First-principles data

Crystal; Space group; experiment; Theory; Calculated smallest direct gap [eV]
LiI; Fm-3m; band gap = 6.0 eV; HSE; 5.185